Calculated properties

| Compound | Space group | Theory | Result |
|---|---|---|---|
| Y11Co4Zn9 | Cmmm, no. 65 | DFT (r2SCAN) | calculated bandgap energy 0.00 eV |
| K2Sm2USe6 | C2/m, no. 12 | r2SCAN+rVV10 | average volume of potassium atoms by Bader partitioning 22.2 Å³; average volume of samarium atoms by Bader partitioning 18.7 Å³; average volume of uranium atoms by Bader partitioning 20.8 Å³; average volume of selenium atoms by Bader partitioning 40.1 Å³ |
| ordered Mg0.5Zn2.5Ga4 | I-4, no. 82 | DFT (r2SCAN) | lightness in the CIE L*a*b* color space 91; a* (CIELAB colour) 0.00; CIE 1976 b* coordinate -1; chroma in the CIE L*a*b* colour space 1 |
| HfPd9Zn2 | P4/mmm, no. 123 | DFT (r2SCAN) | incompressibility 174 GPa |